Calculated properties

Q: What does PBEsol give for Y<sub>2</sub>Se<sub>2</sub>HI in Pmm2 ((010) in-plane biaxial strain of +3%)?
A: The energy relative to the unstrained structure is 10.66 meV atom⁻¹ and the mean in-plane normal stress in the tension-positive convention is 2.355 GPa.

Task: estimate the r2SCAN result for CaSn<sub>2</sub>ZnO<sub>4</sub> in P4mm.
Answer: average electron effective mass 0.70 mₑ

Q: What does PBEsol give for RuCo<sub>6</sub>Ni in Pm (-0.75% uniaxial deformation along [001])?
A: The lattice parameter a is 4.321 Å, the b is 2.482 Å, the cell parameter along the c axis is 8.147 Å, the density ρ is 9.900 g/cm3, the mean distance to the closest neighbouring atom is 2.434 Å and the shortest Co–neighbor distance in the first coordination shell is 2.414 Å.

Q: What does PBEsol give for EuTe (europium monotelluride) in Fm-3m?
A: The net spin moment is 3.5 μB per atom.